## orthorhombic BiSbV2O8 (Pnc2, orthorhombic)
DFT-r2SCAN results
remark: doubtful: two programs disagree under PBEsol
electron effective mass m*: 1.90 m0

## tetragonal Ti4FeRh(110) (P4/mmm, tetragonal), 4.2 Å thick film
DFT-PBEsol results
surface energy γ: 2.2 J m-2

## CaMgZn2Al (I-4m2), (100) surface, 12.6 Å film
DFT-r2SCAN results
DOS within ~0.2 eV of EF: 0.566 states/eV per atom

## Li2RuSnO6 (Pnn2)
DFT-HSE06 results
remark: doubtful
theoretical band gap Eg: 1.1 eV